DFT results

When the reaction MoCl5 → MoCl4* + Cl* at a full inhibitor layer of butanethiol (bound by BuSH → C4H9S* + ½ H2; 5.9 per nm²) on clean Cu(100) (cell footprint 1.01 nm², gas pressure set to 10 Pa) is calculated with transition-state theory on r2SCAN+rVV10 (remark: not checked against measurements; a product has no bond to the surface, and might desorb; an unconfirmed saddle; each molecule is taken to wait as the bound ion; the adsorbed precursor is ionized, so this holds only at about one per cell; the product can fall back, so it assumes a further step that takes 1 s; with estimated vibrations), the log10 of the site-normalised net rate (s⁻¹) at 250 °C, parallel reactions not considered is -6.8, the log10 of the site-normalised net rate (s⁻¹) at 400 °C, parallel reactions not considered is -7.2 and the log10 of the site-normalised net rate (s⁻¹) at 550 °C, parallel reactions not considered is -8.2.

When bis(ethylcyclopentadienyl)ruthenium adsorbed on a full inhibitor layer of diethyl disulfide (bound by Et2S2 → 2 C2H5S*; 2.8 per nm²), less one molecule per cell, on bare TiN(100) (1.78 nm² cell) is calculated with transition-state theory on r2SCAN+rVV10 (remark: not checked against measurements; with estimated vibrations), the molecular desorption activation energy from the local Arrhenius slope at 250 °C is 0.68 eV, the lg(A/s⁻¹) for desorption of the undissociated molecule, T = 250 °C is 18.2, the log10 of the first-order rate constant for molecular desorption in s⁻¹ at 150 °C is 10.1, the log10 of the first-order rate constant for molecular desorption in s⁻¹ at 250 °C is 11.7 and the log10 of the first-order rate constant for molecular desorption in s⁻¹ at 350 °C is 12.7.

When the reaction Hf(NEtMe)4 → Hf(NEtMe)3* + NEtMe* (Hf(NEtMe)4 = tetrakis(ethylmethylamido)hafnium) on amorphous HfO2 with 6.7 OH per 100 Å² of surface (A = 1.19 nm² per cell) is calculated with r2SCAN+rVV10 (remark: this method missed its lab check on barriers; crowded by its periodic images; includes a rearrangement of the surface; one patch of a glass that a learned potential made), the activation barrier from the adsorbed state is 1.28 eV.

When the reaction Ru(EtCp)2 → C14H17Ru* + H* (by C-H scission, on the surface's metal atoms; Ru(EtCp)2 = bis(ethylcyclopentadienyl)ruthenium) at a full inhibitor layer of butanethiol (bound by BuSH → C4H9S* + ½ H2; 5.7 per nm²), less one molecule per cell, on Ru(0001), with a quarter layer of O in hcp hollows (2×2) (1.76 nm² cell) is calculated with r2SCAN+rVV10 (remark: not checked against measurements; an unconfirmed saddle; the reference layer relaxed to a lower form), the energy of the transition state with respect to the separated reactants is 1.04 eV, the activation barrier from the adsorbed state is 1.64 eV and the transition-state destabilization by the inhibitor (positive if raised), inhibited minus uninhibited surface at their respective best sites is 2.14 eV.

When the reaction ZrCp(NMe2)3 → Zr(C5H5)(NMe2)2* + NMe2* (ZrCp(NMe2)3 = (cyclopentadienyl)tris(dimethylamido)zirconium) at a full inhibitor layer of butanethiol (bound by BuSH → C4H9S* + ½ H2; 6.1 per nm²) on clean W(110) (cell footprint 1.48 nm², gas pressure set to 10 Pa) is calculated with transition-state theory on optB88-vdW//r2SCAN+rVV10 (remark: not checked against measurements; a surface atom is drawn up, over an unknown barrier; from a constrained structure, not a true saddle; with estimated vibrations), the base-10 logarithm of the unimolecular rate constant from the adsorbed state in s⁻¹ at 250 °C is -86.0.

When HfCl4 adsorbed on a full inhibitor layer of octylphosphonic acid (bound by OctPO3H2 + OH* → PC8H18O3* + H2O; 4.1 per nm²), less one molecule per cell, on amorphous SiO2 with 4.1 OH per 100 Å² of surface (A = 1.45 nm² per cell) is calculated with transition-state theory on optB88-vdW//r2SCAN+rVV10 (remark: not checked against measurements; it binds more strongly between the inhibitors; one patch of a glass that a learned potential made; rates may be too high at low temperature; the reference layer relaxed to a lower form; the slab has a lower form; with estimated vibrations), the molecular desorption activation energy from the local Arrhenius slope at 250 °C is 0.65 eV, the log10 of the first-order rate constant for molecular desorption in s⁻¹ at 150 °C is 8.7, the log10 of the first-order rate constant for molecular desorption in s⁻¹ at 250 °C is 10.2 and the log10 of the first-order rate constant for molecular desorption in s⁻¹ at 350 °C is 11.2.